Computed values

r2SCAN gives Hf4InAlN2 (P-6m2) a Hf–N nearest-neighbor distance of 2.24 angstrom, a Hf–Al nearest-neighbor distance of 2.93 angstrom and a Hf–In nearest-neighbor distance of 3.08 angstrom.
r2SCAN gives gadolinium titanate (Cmc2_1) an electron effective mass along [100] of 1.2 m_0 and an electron effective mass along c of 38 m_0.
r2SCAN+U predicts that K4MgPu3O12 (Im-3m) has a formation enthalpy of -2.5 eV/atom.
r2SCAN + spin-orbit coupling gives MgMnAu4 (P4/mmm) an anisotropy constant K of -1.38 MJ/m³ and a magnetocrystalline anisotropy (MCA) of -0.89 meV per magnetic atom.
r2SCAN+rVV10 gives CaSnGeCl6 (P4_2nm) an electric field gradient Vzz at Ca of 0.91 ×10²¹ V/m², an asymmetry parameter η of the Ca EFG tensor of 0.19, a magnitude of e²qQ/h at the Ca site of 0.897 MHz, a highest nuclear quadrupole resonance frequency of calcium of 0.192 MHz, an electric field gradient Vzz at Sn of -2.36 ×10²¹ V/m² and an asymmetry parameter η of the Sn EFG tensor of 0.33.
r2SCAN+rVV10 shifted to the HSE06 gap predicts that C7H7NO5U (P-1) has a static refractive index n(0) of 1.78, an electronic part of the relative permittivity (εel) of 3.17, a real refractive index (589 nm) of 1.82, a long-wavelength refractive-index anisotropy of 0.217, a birefringence (λ = 589 nm) of 0.235 and a νd of 29.
r2SCAN predicts that Ti12In3Sb (Pmmm) has an electric field gradient Vzz at Sb of 1.38 ×10²¹ V/m², an asymmetry parameter η of the Sb EFG tensor of 0.35, a magnitude of e²qQ/h at the Sb site of 18.1 MHz and a highest nuclear quadrupole resonance frequency of antimony of 5.32 MHz.
r2SCAN predicts that Pt4Ag (Immm) has an interband part of Im ε(ω) at a photon energy of 0.5 eV of 144, an interband part of Im ε(ω) at a photon energy of 0.75 eV of 101, an interband part of Im ε(ω) at a photon energy of 1 eV of 79, an interband part of Im ε(ω) at a photon energy of 1.25 eV of 51, an interband part of Im ε(ω) at a photon energy of 1.5 eV of 35 and an interband part of Im ε(ω) at a photon energy of 2 eV of 22.
HSE06 predicts that Al(OH)2I·2H2O (C2/c) has a theoretical minimum direct band gap of 5.53 eV, a theoretical band-gap energy (incl. SOC) of 5.26 eV and a theoretical minimum direct band gap with spin-orbit coupling of 5.26 eV.
r2SCAN predicts that Mg2HfPt9 (P4/mmm) has a volume-normalised absorption cross-section of a small spherical particle in water over 400–700 nm of 9.6 μm²/μm³ and a volume-normalised absorption cross-section of a small spherical particle in water over 700–1350 nm of 5.1 μm²/μm³.
r2SCAN+U predicts that Cr4WF12 (I4/mmm) has an average QTAIM atomic volume of Cr of 11.6 Å^3, an average QTAIM atomic volume of W of 10.8 Å^3 and an average QTAIM atomic volume of F of 14.3 Å^3.
r2SCAN+rVV10 predicts that FrZnBi (P-6m2) has a Zn–Bi nearest-neighbor distance of 2.71 angstrom and a Fr–Zn nearest-neighbor distance of 4.11 angstrom.
r2SCAN+U predicts that monoclinic brownmillerite Ca2Co2O5 (P2/c) has a theoretical energy band gap of 1.1 eV.
r2SCAN predicts that Na6(PO4)2·H2O (C2/c) has a Pugh's ductility index (B/G) of 1.82, a longitudinal wave speed cL of 5.81 km/s, a transverse acoustic velocity of 3.27 km/s, a mean sound speed of 3.64 km/s, a ΘD of 485 K and a minimum lattice thermal conductivity of 1.4 W m-1 K-1.
r2SCAN gives LaRhGe3 (I4mm) an occupation n_4s per Ge atom of 1.4, a Ge 4s-band center vs. EF (occupied states) of -8.66 eV, an occupation n_4p per Ge atom of 2.6 and a Ge 4p-band center vs. EF (occupied states) of -3.44 eV.
r2SCAN gives CaGaAl2 (Pnma) a 44 component of the elastic stiffness tensor in Voigt notation of 25.5 GPa, a 55 component of the elastic stiffness tensor in Voigt notation of 45.3 GPa and a 66 component of the elastic stiffness tensor in Voigt notation of 43.2 GPa.
HSE06 predicts that CsAuTe3 (C2/c) has a theoretical minimum direct band gap of 1.41 eV, a theoretical band-gap energy (incl. SOC) of 1.13 eV and a theoretical minimum direct band gap with spin-orbit coupling of 1.33 eV.
r2SCAN gives ordered LaHf0.5Zr0.5P2 (P2/m) a worst-axis resistivity scaling figure of merit ρ0 × λ of 18.2 ×10⁻¹⁶ Ω m².
r2SCAN gives Ta4Nb5Mo (P4/mmm) a volume-normalised absorption cross-section of a small spherical particle in water over 400–700 nm of 14 μm²/μm³ and a volume-normalised absorption cross-section of a small spherical particle in water over 700–1350 nm of 5.1 μm²/μm³.
r2SCAN shifted to the HSE06 gap gives Np3CmO8 (R-3m) a static refractive index n(0) of 2.68, an electronic part of the relative permittivity (εel) of 7.20, a real refractive index (589 nm) of 1.90, a long-wavelength refractive-index anisotropy of 0.364, a birefringence (λ = 589 nm) of 1.428 and a photon energy at which the direct absorption coefficient reaches 1 μm⁻¹ of 1.69 eV.
r2SCAN+rVV10 shifted to the HSE06 gap predicts that YHCl2 (P6_3/mmc) has a photon energy at which the direct absorption coefficient reaches 1 μm⁻¹ of 5.37 eV, a theoretical absorption edge offset above Eg of 0.00 eV, a photon energy at which the direct absorption coefficient reaches 10 μm⁻¹ of 5.48 eV, an α at 589 nm (direct transitions only) of 0.00 per μm and an ideal PCE at 0.5 μm absorber thickness (direct transitions only) of 0.0 %.
HSE06 predicts that beta-potassium hexafluoroaluminate has a theoretical energy band gap of 8.9 eV.
r2SCAN predicts that Ca2ScRh7P3 (I-4m2) has a volume-normalised absorption cross-section of a small spherical particle in water over 400–700 nm of 18 μm²/μm³ and a volume-normalised absorption cross-section of a small spherical particle in water over 700–1350 nm of 4.9 μm²/μm³.
HSE06 gives Ba2FeTiO6 (P3m1) a magnitude of the largest Fe magnetic moment within atomic spheres of 3.96 μB and a magnitude of the largest O magnetic moment within atomic spheres of 0.20 μB.